DFT results

Formula	Symmetry	Theory	Computed Eg [eV]
LaMnInTe3	Cmcm, no. 63	HSE06 hybrid DFT	1.47
Cu3AgAu4	Pmma, no. 51	HSE06 hybrid DFT	0.00